First-principles data

When ZrSnS₂Te₂ [P3̄m1, trigonal] is calculated with BEEF-vdW, the E_f is -0.78 eV per atom. When GeSc₂Se₂Te₂ [R3̄m, rhombohedral] is calculated with mBEEF, the E_f is -0.61 eV per atom.